In experiments on HfO2 (phase not stated), the formation enthalpy is -1110 kJ/mol, or -3.85 eV/atom.
Q: What does PW91 give for HfO2 (P42/nmc) (remark: doubtful: it includes the strain energy of another functional's geometry)?
A: The formation energy is -3.59 eV per atom.